First-principles data

1. C2NbSi (P3m1): DFT (PBEsol) (remark: doubtful) density of states N(E) averaged over approximately E_F ± 0.4 eV 0.454 states/eV per atom
2. B2InMn2 (Cmmm): DFT-LDA density of states N(E) averaged over approximately E_F ± 0.4 eV 0.762 states/eV per atom
3. B2FeNi (Amm2), Co_Ni defect, substituted fraction x = 1/6: DFT (PBEsol) density of states N(E) averaged over approximately E_F ± 0.4 eV 0.467 states/eV per atom, spin polarisation in the vicinity of the Fermi level -7.38 %, net magnetic moment of the simulation cell (spin only) 5.927 μB, largest single-site spin moment (m_max) 1.089 μB
4. InRu (Pm-3m): rev-vdW-DF2 (remark: doubtful) density of states N(E) averaged over approximately E_F ± 0.4 eV 0.916 states/eV per atom
5. CuMgSn (F-43m): revTPSS density of states N(E) averaged over approximately E_F ± 0.4 eV 0.324 states/eV per atom
6. Zr2InC MAX phase (P63/mmc), neutral Zr interstitial, 32-atom cell: DFT (PBEsol) density of states N(E) averaged over approximately E_F ± 0.4 eV 0.425 states/eV per atom
7. ordered Si0.5Ge0.25Sn0.25 (P-6m2), Sb_Sn defect, substituted fraction x = 1/8: r2SCAN meta-GGA density of states N(E) averaged over approximately E_F ± 0.4 eV 0.140 states/eV per atom
8. C3Hf4N (Pm-3m): SCAN density of states N(E) averaged over approximately E_F ± 0.4 eV 0.161 states/eV per atom, formation energy referenced to the Fm-3m phases of HfN and HfC -63.96 meV atom⁻¹
9. In2Zn (I4/mcm): DFT (PBE) density of states N(E) averaged over approximately E_F ± 0.4 eV 0.392 states/eV per atom
10. CSi (I4/mmm), N_C defect, doped at 1 in 16, biaxially strained by +2% in the (001) plane: PBE+D3(BJ) (remark: doubtful) density of states N(E) averaged over approximately E_F ± 0.4 eV 0.076 states/eV per atom
11. AuSi3Sr (I4mm): PBEsol+D3(BJ) density of states N(E) averaged over approximately E_F ± 0.4 eV 0.270 states/eV per atom
12. CdFeO2 (R-3m): PBE+U density of states N(E) averaged over approximately E_F ± 0.4 eV 0.512 states/eV per atom, spin polarisation in the vicinity of the Fermi level -88.79 %, largest single-site spin moment (m_max) 3.823 μB